Simulation summary

Crystal	Case	Method	Remark	⁹¹Zr principal hyperfine coupling constant of smallest magnitude [MHz]	⁹¹Zr hyperfine interaction tensor eigenvalue of second-largest magnitude [MHz]	A(⁹¹Zr) principal value (largest in magnitude) [MHz]
monoclinic zirconia	(C_O + C_O) complex, charge -1, spin 1/2, on the O site with 4 Zr at a mean 2.21 Å and the O site with 3 Zr at a mean 2.09 Å, about C1 symmetry, nucleus: Zr with 6 O at 2.03 to 2.51 Å and 1 C at 2.26 Å, 2.26 Å from the atom with the most spin	DFT-HSE06	hardly checked against measurements for such a metal; this charge is never the stable one; much of the isotropic part may be the PAW potential's error; the isotropic part is numerically unsure by about 3 MHz; the orbital term is left out, and may be large; the isotropic part lacks core polarization	19.5	25.7	33.1